Simulation summary

## CdZnSi2Sb3P [No. 1]
GGA-PBEsol results
remark: doubtful
electron effective mass m*: 0.19 m_0

## In2Al2PAs3 [No. 156]
r²SCAN results
calculated min. direct gap: 1.017 eV

## Hf5Pt3 [P-4m2], +3% uniaxial strain along [001], other dimensions held
LDA results
calculated band-gap energy: 0.0 eV

## MnCo2AgN [No. 123]
GGA-PBEsol results
volume per atom: 11 Å³/atom

## TaNb2 [No. 65]
GGA-PBEsol results
volume per atom: 18 Å³/atom

## K4Ta3NbO12 [No. 229]
r2SCAN+D3(BJ) results
remark: doubtful
hole effective mass (harmonic mean over directions): 1.467 m_0

## KRb2Sc3Te6 [No. 8]
GGA-PBEsol results
remark: doubtful
electron effective mass m*: 0.65 m_0

## Al5PAs4 [No. 119]
GGA-PBEsol results
elastic stiffness constant C13: 56.63 GPa
elastic stiffness constant C33: 111.3 GPa
elastic stiffness constant C44: 52.78 GPa
Poisson's ratio ν_H in the Hill approximation: 0.270
Vickers hardness H_V from an empirical formula: 6.148 GPa
polycrystalline longitudinal sound velocity: 6.113 km s⁻¹

## chalcopyrite CuGaSe2
r²SCAN results
minimum optical phonon frequency ω_min at the Γ point (imaginary modes negative): 65.48 cm⁻¹
Tr(κ_L)/3 at 300 K: 8.587 W/m-K
κ_L perpendicular to c at 300 K: 8.229 W/m-K
κ_L,c(300 K): 9.303 W/m-K
Tr(κ_L)/3 at 300 K with zero isotopic mass variance: 8.662 W/m-K

## Pt9Al2Ga [No. 164]
HSE06 results
minimum optical phonon frequency ω_min at the Γ point (imaginary modes negative): 45.59 cm⁻¹

## La3AlO [No. 221]
r2SCAN-L results
volume per atom: 25 Å³/atom

## BaNi3O4 [Cmmm], on the lattice of BaCu3O4
optB86b-vdW results
near-Fermi-level density of states (DOS, window half-width ≈ 0.2 eV): 0.549 states/eV per atom
spin polarization near the Fermi level: -76.97 %
max. atomic spin moment m_s: 1.009 μB

## CsHF [C2/m]
vdW-DF3-opt1 results
volume per atom: 22 Å³/atom

## Pb2CdI6 [No. 162], P = 1.5 GPa
r2SCAN+D3(BJ) results
minimum optical phonon frequency ω_min at the Γ point (imaginary modes negative): 14.60 cm⁻¹

## RbSrBiBr6 [No. 149]
optPBE-vdW results
G_VRH: 4.22 GPa
polycrystalline Young's modulus (Hill): 11.45 GPa
elastic stiffness constant C11: 23.73 GPa
elastic stiffness constant C12: 15.02 GPa
elastic stiffness constant C13: 9.71 GPa

## Cs3RbBr3I [No. 38]
GGA-PBEsol results
average high-frequency dielectric constant: 2.709
mean long-wavelength refractive index: 1.646